First-principles data

| Crystal | Method | Shortest bond from adsorbate N to surface Al [Å] | Shortest bond from adsorbate N to surface Ni [Å] | N-N bond length within the adsorbate [Å] |
|---|---|---|---|---|
| N2 adsorbed on Al-terminated NiAl(100) | rev-vdW-DF2 | 1.89 | 2.25 | 1.42 |